Al(CH3CH(CH2)CH3)3Cl(ad) → Al(CH3CH(CH2)CH3)3(ad) + Cl(ad) on RuAl(100) (Al-terminated) by harmonic transition-state theory on optB88-vdW//rev-vdW-DF2 (remark: the same calculation in rev-vdW-DF2 missed its lab check on barriers) -> log10 of the forward rate constant in s⁻¹ (200 °C) 4.2, log10 of the forward rate constant in s⁻¹ (300 °C) 5.8, log10 of the forward rate constant in s⁻¹ (400 °C) 6.9, log10 of the backward rate constant in s⁻¹ (300 °C, per site at unit coverages) 7.0
SiGe (space group F-43m) doped with 8.7×10²⁰ cm⁻³ N occupying 3.7% of the Si sublattice, ordered alloy, periodically repeated neutral dopants, lattice constants fixed at the undoped r2SCAN values, no SOC by TASK on r2SCAN geometries (remark: not checked against measurements) -> shift of the valence band edge on doping (aligned at the host's cores) -0.055 eV, spectral weight kept by the valence band edge 94 %, share of the valence band edge on N 1.8 %, shift of the conduction band edge on doping (aligned at the host's cores) -0.031 eV, spectral weight kept by the conduction band edge 91 %, share of the conduction band edge on N 4.1 %
isolated Mg⁰–Tc⁰ atom pair, Mg → Tc (at rest), vs. E_lab, classical scattering on the repulsive part of V(r), lowest state found by scalar-relativistic r2SCAN (remark: not checked against measurements) -> nuclear stopping cross section (at 125 eV) 144 eV Å², nuclear stopping cross section (at 374 eV) 249 eV Å², nuclear stopping cross section (at 1248 eV) 403 eV Å², nuclear stopping cross section (at 3745 eV) 573 eV Å²
the gas-phase reaction Al(CH3)3 + Si(NH2)4 → Al(CH3)2(NH2) + Si(CH3)(NH2)3, second reactant: a molecular model of an amino group; surface modeled: silicon nitride by ωB97X-D3(BJ) -> activation entropy at 298 K and 1 bar (from separated reactants, singlet path) -196.0 J/(mol K), zero-point contribution to the activation enthalpy (from separated reactants, singlet path) 14.3 kJ/mol
alpha-Ti, J ∥ [-12-10] on (10-11), single crystal, Fuchs-Sondheimer-type diffuse surfaces with p = 0 by PBEsol + a Boltzmann size-effect model (remark: the lattice has imaginary phonons at 295 K in one or more functionals) -> thin-film resistivity at 295 K (5 nm thick) 60.5 μΩ cm, thin-film resistivity at 295 K (10 nm thick) 54.4 μΩ cm, thin-film resistivity at 295 K (20 nm thick) 51.5 μΩ cm
tetragonal-phase (P4mm) BaTiO3(001) with SrO-terminated SrRuO3(001) top and bottom contacts shorted together, 17 cation-containing layers, TiO2 facing the electrodes, film at -2.2% equibiaxial strain, cubic SrRuO3 perovskite strained into registry with it, atomically abrupt, monodomain by PBEsol with a finer k-mesh on r2SCAN+rVV10 geometries (remark: the same calculation in HSE06 missed its lab check; sensitive to spin; a band edge is near the Fermi level in r2SCAN+rVV10, so carriers may spill into the film) -> electron barrier (interface that the polarization points away from) 1.07 eV, electron barrier (interface that the polarization points toward) -0.04 eV, hole barrier (interface that the polarization points away from) 0.78 eV, hole barrier (interface that the polarization points toward) 1.89 eV
W [Im-3m, #229], B interstitial (B_i) by DFT (PBEsol) (remark: not checked against measurements) -> formation energy relative to that of B's most stable site 0.00 eV
AlBr2 adsorbed on Mo(111) by RPBE//rev-vdW-DF2 (remark: the same calculation in rev-vdW-DF2 missed its lab check; some starts fell apart, so it may be short-lived) -> formation energy (against Al(s), HBr(g) and H2(g)) -4.39 eV
aqueous reaction H3PO4 + H6O9Si3 (SMILES O[Si]1(O)O[Si](O)(O)O[Si](O)(O)O1) → Si(OH)2(OP(O)(OH)2)(OSi(OH)2(OSi(OH)3)), un-ionized molecules at 1 M in pure water, without explicit solvation by ωB97M-V/SMD//B3LYP-D4 (remark: checked against only a few measurements) -> Gibbs energy of reaction at 25 °C 6.8 kJ/mol, electronic energy of reaction -54.2 kJ/mol
AlB2 [P6/mmm, #191] by rev-vdW-DF2 -> volume 8.6 Å³/atom
HNEt2 adsorbed on bare Ru(0001), adsorbed without dissociation, 0.99/nm² by r2SCAN+rVV10 (remark: this method missed its lab check) -> adsorption energy (negative if bound) -1.65 eV
hydroxylated m-ZrO2(-111) surface (4.5 bridging OH/nm²), MoO2Cl2 adsorbed on a full inhibitor layer of acetic acid (bound by AcOH + OH* → C2H3O2* + H2O; 4.5 per nm²), less one molecule per cell,, in-plane cell area 1.33 nm² by transition-state theory on optB88-vdW//r2SCAN+rVV10 (remark: not checked against measurements; with estimated vibrations) -> Arrhenius activation energy of molecular desorption (400 °C) 1.87 eV, log10 of the rate constant of molecular desorption in s⁻¹ (250 °C) 0.5, log10 of the rate constant of molecular desorption in s⁻¹ (400 °C) 4.6, log10 of the rate constant of molecular desorption in s⁻¹ (550 °C) 7.1
fluorinated α-Al2O3(0001) (15.3 bridging F/nm²) after adsorption of 5.8 HF/nm², 1.37 nm² slab cell by r2SCAN+rVV10 (remark: a rebuilt layer, which a real surface needn't reach) -> highest occupied level of the slab (relative to vacuum) -8.89 eV, lowest unoccupied level of the slab (relative to vacuum) -1.94 eV
a-Si3N4 (F: 4.3 nm⁻², NH: 4.3 nm⁻²), reaction aniline → NHPh* + H* (by N-H scission, opening one of the surface's Si-N bonds), in-plane cell area 1.16 nm² by r2SCAN+rVV10 (remark: its edge-sharing tetrahedra may be unusually reactive; one patch of a glass that a learned potential made; the slab has a lower form) -> length of the new H-N bond in the product 1.02 Å, length of the new N-Si bond in the product 1.71 Å
wurtzite ZnO [P63mc, #186], H interstitial (H_i), minimum-energy configuration at every charge state by hybrid DFT (HSE06) (remark: not checked against measurements) -> relaxation volume (charge +1, Fermi level at the valence band top) 9.3 Å³, relaxation volume (charge +1, Fermi level at the conduction band bottom) 11.9 Å³, slope of the formation energy with tensile biaxial strain in the (001) plane (charge +1, Fermi level at the valence band top) -92 meV/%, slope of the formation energy with tensile strain under uniaxial stress along [100] (charge +1, Fermi level at the valence band top) -26 meV/%
gaseous ZrH2F⁺, singlet, cation of: fluorodihydridozirconium by ωB97X-D3(BJ) -> zero-point energy 0.370 eV
Ga-doped, O-deficient tetragonal Hf0.5Zr0.5O2 (P42/nmc) with Ga on 6.25% of cation sites and compensating vacancies on 1.56% of O sites, in-plane lattice fixed to the polar phase's (111) plane at +2% biaxial strain, most stable orientation of this phase, one Hf15Zr15Ga2O63 special quasirandom structure by DFT (r2SCAN) (remark: not checked against measurements; the tetragonal cell is distorted, and is tetragonal only on average) -> mean optical permittivity 4.78
gas-phase reaction HfI4 + SiH3OH → Hf(OSiH3)I3 + HI, second reactant: a molecular model of a lone silanol, in its smallest model; surface modeled: silica by PW6B95-D3(BJ)//ωB97X-D3(BJ) (remark: not checked against measurements) -> reaction enthalpy at 298 K -27.3 kJ/mol
an extra O atom in amorphous TaC, mean over cells, without zero-point energy by DFT (r2SCAN) (remark: not checked against measurements; the glass itself settled at a site, which makes this unsure; a most stable site has a host atom moved to another place, and a lower one may have been missed; a learned potential made the glass) -> solution energy at the most stable site (per atom, from triplet O2 gas) -3.95 eV
gaseous SiHCl2, name: dichlorosilyl radical by ωB97X-D3(BJ) -> harmonic wavenumber (mode 1 of 6 in ascending order) 182 cm-1, harmonic wavenumber (mode 2 of 6 in ascending order) 530 cm-1, harmonic wavenumber (mode 3 of 6 in ascending order) 591 cm-1, harmonic wavenumber (mode 4 of 6 in ascending order) 670 cm-1, harmonic wavenumber (mode 5 of 6 in ascending order) 760 cm-1, harmonic wavenumber (mode 6 of 6 in ascending order) 2216 cm-1
Si36O75H6 model of amorphous SiO2 with a 1:6 OH-to-Si ratio, one HCl molecule, at the TS, bottleneck of one cell, ring = 7 Si + 7 O, d(bottleneck center–nearest atom) = 2 Å in the unperturbed host, guest–host d_min = 1.82 Å for H···O by r2SCAN+rVV10 (remark: the glass is a bond-switching model; a lower path may be missing) -> Bader charge of the molecule 0.00 e, bond length in the molecule 1.303 Å, largest displacement of an atom of the glass 1.19 Å, strain energy of the glass 1.04 eV, strain energy that stays once the gas is removed 0.03 eV
electron-induced dipolar dissociation of gaseous MoO2(NH2)2 into O⁻ and MoO(NH2)2⁺ by B2GP-PLYP-D3(BJ)//ωB97X-D3(BJ) (remark: not checked against measurements) -> thermochemical threshold energy at 0 K 12.47 eV
amorphous InGaZnO_x (In/Ga/Zn molar ratio 1/2/1), O atom (of a hydroxyl; neighbours Ga at 1.88 Å (which has 4 O), Ga at 2.04 Å (5 O); H at 0.966 Å; 0.97 Å from the defect) at interstitial H (charge -1; as a hydroxyl; nearest metals Ga at 2.5 Å, Ga at 2.6 Å, Ga at 2.9 Å, Ga at 3.0 Å and Zn at 3.2 Å) by HSE06 ΔSCF on r2SCAN geometries (remark: a learned potential made the glass; metals trap two of the electrons, and in HSE06 such forms are almost never as stable as charge +1; without the cell's charged background, about 0.2 eV higher per unit of positive charge) -> core-level O 1s binding-energy shift (relative to its element's mean in the defect-free film) 1.78 eV
zincblende Si0.5Ge0.5, interstitial H (H_i) diffusion, an ordered alloy, path: the lowest for long-range travel, charge +1 by DFT (r2SCAN) (remark: not checked against measurements) -> migration barrier 0.63 eV, migration volume (positive if pressure raises the barrier) -5.5 Å³, slope of the migration barrier with tensile biaxial strain in the (001) plane (minimum over orientations) 29 meV/%, slope of the migration barrier with tensile biaxial strain in the (001) plane (maximum over orientations) 42 meV/%, slope of the migration barrier with tensile strain under uniaxial stress along [110] (minimum over orientations) 3 meV/%, slope of the migration barrier with tensile strain under uniaxial stress along [110] (maximum over orientations) 26 meV/%
chlorine-passivated Si(100)-2×1 surface with one chlorine atom on each dimer atom, etch step (*Si)2CCl2 + HCl(g) → (*Si)CHCl2 + *SiCl (HCl breaking the C-Si back bond; once the site has reacted with 1 Cl2; C in place of the reacting Si atom), A_cell = 1.18 nm² by transition-state theory on HSE06-D3(BJ)//r2SCAN+rVV10 with a ωB97M-V cluster correction (remark: r2SCAN+rVV10 missed its lab check on barriers; a lower path may exist; includes the strain of a crowded layer) -> log10 of the rate of crossing the barrier in s⁻¹ (from the gas at 1 Torr, per free site, 25 °C) -35.4, log10 of the rate of crossing the barrier in s⁻¹ (from the gas at 1 Torr, per free site, 250 °C) -18.9, log10 of the rate of crossing the barrier in s⁻¹ (from the gas at 1 Torr, per free site, 600 °C) -10.0, log10 of the rate constant of crossing the barrier in s⁻¹ (from the adsorbed state, 25 °C) -29.7, log10 of the rate constant of crossing the barrier in s⁻¹ (from the adsorbed state, 250 °C) -12.5
substitutional N on the O site in the TiN(001)/m-HfO2(010)/TiN(001) MIM stack, O-rich by 7.5 per nm², 1.5 Å from the outermost atomic plane of the electrode at interface 1, coordinated by 1 Hf and 1 Ti, 9.4×10¹³ cm⁻² by LAK (remark: one site in one model; includes a wider rearrangement of the stack; only its sign was checked against measurements) -> shift of the electron barrier (positive if the effective work function rises) 0.05 eV
adsorbate-free Pt(111), one impact of a neutral 4 eV Xe atom, 45° off normal, 0 K slab, initial line of flight 0.70 and 1.57 Å from two Pt atoms of the top layer, depth z positive into the slab from the outermost host atom by r2SCAN molecular dynamics (remark: one trajectory, not a mean) -> gain in potential energy (at 1.3 fs) -0.06 eV, gain in potential energy (at 27.2 fs) -0.10 eV, gain in potential energy (at 53.7 fs) -0.12 eV, gain in potential energy (at 80.2 fs) -0.01 eV, gain in potential energy (at 107.5 fs) 0.44 eV, gain in potential energy (at 137.1 fs) 1.27 eV
the gas-phase ligand exchange MoH2Cp2 + SiH2I2 → MoHCp2I + SiH3I by ωB97X-D3(BJ) -> reaction entropy at 298 K and 1 bar -3.2 J/(mol K), zero-point contribution to the reaction enthalpy 1.6 kJ/mol
Si2N2O in the amorphous state, one triplet O2 molecule, deepest energy well in a single cell, centered 2.58 Å from the closest atom of the undisturbed matrix, with a closest O–O contact of 2.54 Å by r2SCAN+rVV10 (remark: not checked against measurements; a learned potential made the glass; the search can miss sites where the gas takes an electron or reacts) -> solution energy (from the free gas, negative if bound) -0.03 eV, zero-point correction to the solution energy 0.04 eV
aqueous-phase Ti–O bond scission by HF + H3O⁺ in the TiO2 model cluster TiF3-OTi(OH)3, 3 additional explicit water molecules, 1 M preassociated etchant, incoming ligand binds to the metal first by ωB97M-V/C-PCM//B3LYP-D4 (remark: this method missed its lab check; the change with temperature is unreliable; the metal has fewer neighbors than in many solids, so may react far more easily than its film; the metal may hold too few waters; ωB97M-V's barriers on metals are below measured ones; forms with a further bridge, which can be much lower, were left out) -> log10 of the Eyring rate per bond in s⁻¹ (80 °C, 1 mol/L of preassociated etchant) 6.4
gas-phase electron–CH2FCF3 collision process yielding the CF3CHF⁺ fragment ion, a neutral H atom and 2 free electrons, parent molecule: 1,1,1,2-tetrafluoroethane by r2SCAN-D4//ωB97X-D3(BJ) -> thermochemical threshold energy at 0 K 13.81 eV
gaseous Ti(MeCp)Br3⁺, doublet, cation of: tribromo(methylcyclopentadienyl)titanium by ωB97X-D3(BJ) -> lowest Hirshfeld spin population on one Br atom 0.02, highest Hirshfeld spin population on one Br atom 0.20